First-principles data

Task: estimate the MACE-MPA-0 (machine-learned potential) result for monoclinic In<sub>2</sub>Al<sub>3</sub>NP<sub>4</sub> (space group Cm).
Answer: mean atomic volume 20 Å3/atom

Q: What does PBE give for hexagonal Sc<sub>4</sub>GeAlC<sub>2</sub> (space group P-6m2) ([0001] axis strained uniaxially by +1.5%)?
A: The N(E) within ~0.2 eV of E<sub>F</sub> is 0.433 states/eV per atom, the strain energy per atom is 2.122 meV/atom and the stress along the uniaxial loading direction (positive for tension) is 2.730 GPa.

Task: estimate the r2SCAN result for Cd2SeTe (space group P3m1) (+3% biaxial strain in the (0001) plane).
Answer: strain energy per atom 12.46 meV/atom and mean in-plane stress (negative in compression) 2.155 GPa

Task: estimate the PBE result for tetragonal Ni<sub>4</sub>MnCu<sub>3</sub> (space group I4/mmm).
Answer: mean atomic volume 11 Å3/atom